Computed values

Within PBEsol ΔSCF on r2SCAN+rVV10 geometries, a C atom (in C9H21HfO3; bonded to H, O and 2 C; one of 3 alike) of the adsorbed product of the step O-H* + Hf(OiPr)4 → O-Hf(OiPr)3* + iPrOH on SiO2(101) (α-cristobalite, single SiOH: 4.9 nm⁻²) (adsorbed at an areal density of 0.61/nm²) (remark: not checked against measurements; the product may have lower forms) is found to have a core-level C 1s binding-energy shift (relative to C bonded to H, O and 2 C in gaseous Hf(OiPr)4) of 0.09 eV.
Within r2SCAN ΔSCF on r2SCAN+rVV10 geometries, a C atom (in C7H11HfN; bonded to H, 2 C and Hf; one of 5 alike) of the adsorbed product of the step O-H* + O-Hf(C5H5)(NMe2)2* → (O)2Hf(C5H5)(NMe2)* + HNMe2 (earlier: HfCp(NMe2)3 binds at O-H and loses NMe2 as HNMe2) on HfO2(-111) (monoclinic, hydroxylated, 2.3 terminal OH nm⁻² + 2.3 bridging OH nm⁻²) (adsorbed at an areal density of 0.76/nm²) (remark: not checked against measurements; the product may have lower forms) is found to have a C 1s XPS chemical shift vs. C bonded to H, 2 C and Hf in the free HfCp(NMe2)3 molecule of -0.41 eV, an initial-state part of the C 1s shift (relative to C bonded to H, 2 C and Hf in gaseous HfCp(NMe2)3) of 0.46 eV and a final-state (screening) part of the C 1s shift (relative to C bonded to H, 2 C and Hf in gaseous HfCp(NMe2)3) of -0.87 eV.
A C atom (bonded to O and Co) of intact adsorbed CoCp(CO)2 on clean CoSi2(111) with the surface stacking sequence Si/Co/Si (adsorbed at an areal density of 0.91/nm²) was studied in PBEsol ΔSCF on r2SCAN+rVV10 geometries (remark: not checked against measurements; partly dissociated, with a bond stretched by over 18%), where its C 1s core-level shift relative to C bonded to O and Co in gas-phase CoCp(CO)2, after adding the work function of the adsorbate-free surface equals -1.10 eV.
A C atom (bonded to 3 H and In; one of 2 alike) of intact adsorbed InMe3 on F/a-Al2O3 at 7.2 F atoms nm⁻² (adsorbed at an areal density of 0.90/nm²) was studied in HSE06 ΔSCF on r2SCAN+rVV10 geometries (remark: not checked against measurements; one small patch, and a learned potential made the glass; the surface is metastable, as it has a lower form; at best metastable, as a reacted form is lower; a bond of the surface opens), where its shift in carbon 1s binding energy from that of carbon bonded to 3 H and In in trimethylindium vapour equals 1.35 eV.